Computed values

compound & case & theory & remark & result \\
\hline
free pair of neutral nitrogen and tungsten atoms & lowest state found, E(AB) − E(A) − E(B) & scalar-relativistic ωB97M-V & not checked against measurements & E$_{int}$ at R = 0.2 Å 8166.0 eV; E$_{int}$ at R = 0.25 Å 4985.8 eV; E$_{int}$ at R = 0.3 Å 3245.1 eV; E$_{int}$ at R = 0.35 Å 2177.5 eV; E$_{int}$ at R = 0.4 Å 1499.5 eV; E$_{int}$ at R = 0.45 Å 1062.4 eV \\
free pair of neutral sulfur and silver atoms & lowest state found, E(AB) − E(A) − E(B) & scalar-relativistic Hartree-Fock & not checked against measurements & E$_{int}$ at R = 0.6 Å 798.6 eV; E$_{int}$ at R = 0.7 Å 488.0 eV; E$_{int}$ at R = 0.8 Å 294.1 eV; E$_{int}$ at R = 0.9 Å 176.6 eV; E$_{int}$ at R = 1 Å 108.7 eV; E$_{int}$ at R = 1.1 Å 68.95 eV \\
free pair of neutral silver and thallium atoms & lowest state found, E(AB) − E(A) − E(B) & scalar-relativistic MP2 & not checked against measurements; lacks spin-orbit coupling, which matters here & E$_{int}$ at R = 2 Å 2.062 eV; E$_{int}$ at R = 2.2 Å -0.590 eV; E$_{int}$ at R = 2.4 Å -1.603 eV \\
free pair of neutral tin and lanthanum atoms & lowest state found, E(AB) − E(A) − E(B) & scalar-relativistic r2SCAN & not checked against measurements; r2SCAN's free La atom has a configuration that isn't the lowest in CCSD(T) & E$_{int}$ at R = 2 Å 5.140 eV; E$_{int}$ at R = 2.2 Å 0.671 eV; E$_{int}$ at R = 2.4 Å -1.367 eV; E$_{int}$ at R = 2.6 Å -2.100 eV \\
free pair of neutral calcium and krypton atoms & lowest state found, E(AB) − E(A) − E(B) & scalar-relativistic Hartree-Fock & not checked against measurements & E$_{int}$ at R = 2 Å 5.940 eV; E$_{int}$ at R = 2.2 Å 3.269 eV; E$_{int}$ at R = 2.4 Å 1.899 eV; E$_{int}$ at R = 2.6 Å 1.191 eV; E$_{int}$ at R = 2.8 Å 0.808 eV; E$_{int}$ at R = 3 Å 0.582 eV \\
free pair of neutral beryllium and cobalt atoms & lowest state found, E(AB) − E(A) − E(B) & scalar-relativistic LDA & not checked against measurements & E$_{int}$ at R = 0.35 Å 620.0 eV; E$_{int}$ at R = 0.4 Å 437.8 eV; E$_{int}$ at R = 0.45 Å 318.9 eV; E$_{int}$ at R = 0.5 Å 236.2 eV; E$_{int}$ at R = 0.6 Å 130.6 eV; E$_{int}$ at R = 0.7 Å 71.55 eV \\
free pair of neutral hafnium and gold atoms & lowest state found, E(AB) − E(A) − E(B) & scalar-relativistic ωB97M-V & not checked against measurements & E$_{int}$ at R = 0.45 Å 7521.0 eV; E$_{int}$ at R = 0.5 Å 5292.2 eV; E$_{int}$ at R = 0.6 Å 2677.0 eV; E$_{int}$ at R = 0.7 Å 1463.6 eV; E$_{int}$ at R = 0.8 Å 836.5 eV; E$_{int}$ at R = 0.9 Å 492.8 eV \\
an isolated pair of neutral Sb and Te atoms & lowest electronic state found, relative to the separate atoms & scalar-relativistic r2SCAN & not checked against measurements & E$_{int}$ at R = 1.4 Å 58.48 eV; E$_{int}$ at R = 1.5 Å 39.23 eV; E$_{int}$ at R = 1.6 Å 25.91 eV; E$_{int}$ at R = 1.8 Å 9.984 eV; E$_{int}$ at R = 2 Å 2.228 eV; E$_{int}$ at R = 2.2 Å -1.266 eV \\
an isolated pair of neutral Cl and Ga atoms & lowest electronic state found, relative to the separate atoms & scalar-relativistic PBE0 & not checked against measurements & E$_{int}$ at R = 0.2 Å 9902.6 eV; E$_{int}$ at R = 0.25 Å 6134.8 eV; E$_{int}$ at R = 0.3 Å 3952.4 eV; E$_{int}$ at R = 0.35 Å 2666.9 eV; E$_{int}$ at R = 0.4 Å 1881.4 eV; E$_{int}$ at R = 0.45 Å 1377.5 eV \\
free pair of neutral zinc and germanium atoms & lowest state found, E(AB) − E(A) − E(B) & scalar-relativistic LDA & not checked against measurements & E$_{int}$ at R = 0.6 Å 830.3 eV; E$_{int}$ at R = 0.7 Å 480.2 eV; E$_{int}$ at R = 0.8 Å 287.3 eV; E$_{int}$ at R = 0.9 Å 168.9 eV; E$_{int}$ at R = 1 Å 100.1 eV; E$_{int}$ at R = 1.1 Å 60.95 eV \\
free pair of neutral fluorine and vanadium atoms & lowest state found, E(AB) − E(A) − E(B) & scalar-relativistic ωB97M-V & not checked against measurements & E$_{int}$ at R = 0.4 Å 898.5 eV; E$_{int}$ at R = 0.45 Å 650.4 eV; E$_{int}$ at R = 0.5 Å 467.6 eV; E$_{int}$ at R = 0.6 Å 244.7 eV; E$_{int}$ at R = 0.7 Å 134.5 eV; E$_{int}$ at R = 0.8 Å 77.89 eV \\
free pair of neutral osmium and lead atoms & lowest state found, E(AB) − E(A) − E(B) & scalar-relativistic Hartree-Fock & not checked against measurements & E$_{int}$ at R = 0.45 Å 8156.7 eV; E$_{int}$ at R = 0.5 Å 5652.3 eV; E$_{int}$ at R = 0.6 Å 2938.4 eV; E$_{int}$ at R = 0.7 Å 1647.6 eV; E$_{int}$ at R = 0.8 Å 965.6 eV; E$_{int}$ at R = 0.9 Å 586.5 eV \\
an isolated pair of neutral Cu and Pt atoms & lowest electronic state found, relative to the separate atoms & scalar-relativistic MP2 & not checked against measurements; lacks spin-orbit coupling, which matters here; less sure, as one determinant describes the pair poorly & E$_{int}$ at R = 1.3 Å 38.45 eV; E$_{int}$ at R = 1.4 Å 22.96 eV \\
an isolated pair of neutral Be and Mg atoms & lowest electronic state found, relative to the separate atoms & scalar-relativistic ωB97M-V & not checked against measurements & E$_{int}$ at R = 2 Å 1.744 eV; E$_{int}$ at R = 2.2 Å 0.925 eV; E$_{int}$ at R = 2.4 Å 0.468 eV; E$_{int}$ at R = 2.6 Å 0.218 eV \\
an isolated pair of neutral O and Tl atoms & lowest electronic state found, relative to the separate atoms & scalar-relativistic CCSD(T) & not checked against measurements; lacks spin-orbit coupling, which matters here & E$_{int}$ at R = 1.4 Å 7.082 eV; E$_{int}$ at R = 1.5 Å 2.511 eV; E$_{int}$ at R = 1.6 Å -0.194 eV; E$_{int}$ at R = 1.8 Å -2.559 eV \\
an isolated pair of neutral Rb and Pd atoms & lowest electronic state found, relative to the separate atoms & scalar-relativistic LDA & not checked against measurements & E$_{int}$ at R = 1.3 Å 45.44 eV; E$_{int}$ at R = 1.4 Å 28.12 eV; E$_{int}$ at R = 1.5 Å 16.95 eV; E$_{int}$ at R = 1.6 Å 9.758 eV; E$_{int}$ at R = 1.8 Å 2.268 eV; E$_{int}$ at R = 2 Å -0.604 eV \\
free pair of neutral niobium and bismuth atoms & lowest state found, E(AB) − E(A) − E(B) & scalar-relativistic r2SCAN & not checked against measurements & E$_{int}$ at R = 0.4 Å 7794.2 eV; E$_{int}$ at R = 0.45 Å 5455.3 eV; E$_{int}$ at R = 0.5 Å 3919.4 eV; E$_{int}$ at R = 0.6 Å 2174.8 eV; E$_{int}$ at R = 0.7 Å 1276.1 eV; E$_{int}$ at R = 0.8 Å 764.2 eV \\
free pair of neutral chromium and germanium atoms & lowest state found, E(AB) − E(A) − E(B) & scalar-relativistic MP2 & not checked against measurements & E$_{int}$ at R = 2 Å 0.155 eV; E$_{int}$ at R = 2.2 Å -0.782 eV \\
an isolated pair of neutral Cl and Xe atoms & lowest electronic state found, relative to the separate atoms & scalar-relativistic CCSD(T) & not checked against measurements & E$_{int}$ at R = 2.6 Å 0.314 eV; E$_{int}$ at R = 2.8 Å 0.102 eV \\
free pair of neutral silicon and yttrium atoms & lowest state found, E(AB) − E(A) − E(B) & scalar-relativistic Hartree-Fock & not checked against measurements & E$_{int}$ at R = 1.8 Å 4.659 eV; E$_{int}$ at R = 2 Å 1.856 eV; E$_{int}$ at R = 2.2 Å 0.087 eV \\
free pair of neutral sodium and barium atoms & lowest state found, E(AB) − E(A) − E(B) & scalar-relativistic CCSD(T) & not checked against measurements & E$_{int}$ at R = 1.8 Å 8.755 eV; E$_{int}$ at R = 2.8 Å 0.852 eV; E$_{int}$ at R = 3 Å 0.422 eV; E$_{int}$ at R = 3.25 Å 0.083 eV; E$_{int}$ at R = 3.5 Å -0.100 eV \\
free pair of neutral hydrogen and iodine atoms & lowest state found, E(AB) − E(A) − E(B) & scalar-relativistic MP2 & not checked against measurements & E$_{int}$ at R = 0.05 Å 9857.5 eV; E$_{int}$ at R = 0.07 Å 6149.9 eV; E$_{int}$ at R = 0.1 Å 3567.0 eV; E$_{int}$ at R = 0.125 Å 2468.0 eV; E$_{int}$ at R = 0.15 Å 1804.2 eV; E$_{int}$ at R = 0.2 Å 1079.2 eV \\
free pair of neutral sulfur and titanium atoms & lowest state found, E(AB) − E(A) − E(B) & scalar-relativistic Hartree-Fock & not checked against measurements & E$_{int}$ at R = 0.15 Å 12036.4 eV; E$_{int}$ at R = 0.2 Å 6907.6 eV; E$_{int}$ at R = 0.25 Å 4425.2 eV; E$_{int}$ at R = 0.3 Å 2976.2 eV; E$_{int}$ at R = 0.35 Å 2029.6 eV; E$_{int}$ at R = 0.4 Å 1432.5 eV \\
an isolated pair of neutral Ar and V atoms & lowest electronic state found, relative to the separate atoms & scalar-relativistic PBE0 & not checked against measurements & E$_{int}$ at R = 1.8 Å 3.477 eV; E$_{int}$ at R = 2 Å 1.468 eV; E$_{int}$ at R = 2.2 Å 0.620 eV; E$_{int}$ at R = 2.4 Å 0.278 eV; E$_{int}$ at R = 2.6 Å 0.140 eV; E$_{int}$ at R = 2.8 Å 0.080 eV \\
free pair of neutral nickel and bismuth atoms & lowest state found, E(AB) − E(A) − E(B) & scalar-relativistic ωB97M-V & not checked against measurements & E$_{int}$ at R = 0.35 Å 8184.3 eV; E$_{int}$ at R = 0.4 Å 5617.9 eV; E$_{int}$ at R = 0.45 Å 3981.5 eV; E$_{int}$ at R = 0.5 Å 2867.2 eV; E$_{int}$ at R = 0.6 Å 1518.3 eV; E$_{int}$ at R = 0.7 Å 849.8 eV \\
an isolated pair of neutral Li and Ar atoms & lowest electronic state found, relative to the separate atoms & scalar-relativistic ωB97M-V & not checked against measurements & E$_{int}$ at R = 0.25 Å 909.9 eV; E$_{int}$ at R = 0.3 Å 632.2 eV; E$_{int}$ at R = 0.35 Å 448.8 eV; E$_{int}$ at R = 0.4 Å 324.7 eV; E$_{int}$ at R = 0.45 Å 239.9 eV; E$_{int}$ at R = 0.5 Å 181.2 eV \\
free pair of neutral argon and manganese atoms & lowest state found, E(AB) − E(A) − E(B) & scalar-relativistic PBE0 & not checked against measurements & E$_{int}$ at R = 0.5 Å 891.3 eV; E$_{int}$ at R = 0.6 Å 521.4 eV; E$_{int}$ at R = 0.7 Å 299.3 eV; E$_{int}$ at R = 0.8 Å 174.5 eV; E$_{int}$ at R = 0.9 Å 109.6 eV; E$_{int}$ at R = 1 Å 73.56 eV \\
free pair of neutral copper and cadmium atoms & lowest state found, E(AB) − E(A) − E(B) & scalar-relativistic ωB97M-V & not checked against measurements & E$_{int}$ at R = 2.2 Å -0.096 eV; E$_{int}$ at R = 2.4 Å -0.474 eV \\
free pair of neutral hydrogen and carbon atoms & lowest state found, E(AB) − E(A) − E(B) & scalar-relativistic ωB97M-V & not checked against measurements & E$_{int}$ at R = 0.05 Å 1333.5 eV; E$_{int}$ at R = 0.07 Å 867.2 eV; E$_{int}$ at R = 0.1 Å 535.3 eV; E$_{int}$ at R = 0.125 Å 390.2 eV; E$_{int}$ at R = 0.15 Å 298.5 eV; E$_{int}$ at R = 0.2 Å 190.1 eV \\
free pair of neutral sodium and titanium atoms & lowest state found, E(AB) − E(A) − E(B) & scalar-relativistic MP2 & not checked against measurements & E$_{int}$ at R = 1.5 Å 8.137 eV; E$_{int}$ at R = 1.6 Å 5.735 eV \\
free pair of neutral lanthanum and bismuth atoms & lowest state found, E(AB) − E(A) − E(B) & scalar-relativistic LDA & not checked against measurements & E$_{int}$ at R = 0.4 Å 9699.9 eV; E$_{int}$ at R = 0.45 Å 6837.1 eV; E$_{int}$ at R = 0.5 Å 4965.5 eV; E$_{int}$ at R = 0.6 Å 2723.1 eV; E$_{int}$ at R = 0.7 Å 1576.9 eV; E$_{int}$ at R = 0.8 Å 965.0 eV \\
free pair of neutral xenon and osmium atoms & lowest state found, E(AB) − E(A) − E(B) & scalar-relativistic CCSD(T) & not checked against measurements; lacks spin-orbit coupling, which matters here & E$_{int}$ at R = 2 Å 5.328 eV; E$_{int}$ at R = 2.4 Å 1.370 eV; E$_{int}$ at R = 2.6 Å 0.725 eV; E$_{int}$ at R = 2.8 Å 0.427 eV; E$_{int}$ at R = 3 Å 0.264 eV; E$_{int}$ at R = 3.25 Å 0.136 eV \\